Computed values

CuAu-ordered AgInSe2 (P-4m2) by optB88-vdW -> bulk modulus 46 GPa [lab value: AgInSe2 (chalcopyrite, I-42d): bulk modulus 42 GPa]
HfZrGe2O8 (Cm) by MACE-MPA-0 (machine-learned potential) -> bulk modulus 167 GPa